Computed values

Cr2 Po4 Ti1 [No. 12]
functional: r2SCAN
shear modulus G: 27 GPa
tensile modulus: 68 GPa

Ca1 Ga2 Li3 [No. 12]
functional: PBEsol
bulk modulus B_0: 32 GPa